Calculated properties

| compound | symmetry | theory | net magnetization [μB per atom] |
|---|---|---|---|
| Cr2FeC2 | Cmcm, No. 63 | r2SCAN meta-GGA | 0.00 |
| RbPuSnBr6 | P1 | r²SCAN+rVV10 | 0.56 |
| YBiFe2O6 | R3, No. 146 | r²SCAN+U | 0.00 |
| Fe3ZnGe | R-3m | r2SCAN meta-GGA | 0.00 |
| UO2Br | Cmcm, No. 63 | r²SCAN+rVV10 | 0.00 |
| SrIrSbO6 | P-31c | r2SCAN meta-GGA | 0.00 |
| TlAgHgCl5 | C2/c, No. 15 | r²SCAN+rVV10 | 0.00 |
| Cs2KMn(CN)6 | P21/c | r2SCAN meta-GGA | 0.12 |
| FeNb4C2S4 | P2/m | r2SCAN meta-GGA | 0.00 |
| NpOCl2 | Immm, No. 71 | r²SCAN+rVV10 | 0.00 |
| CaScAs | P4/nmm, No. 129 | r2SCAN meta-GGA | 0.00 |
| BaSrCa2Rh | P4/mmm, No. 123 | r2SCAN meta-GGA | 0.21 |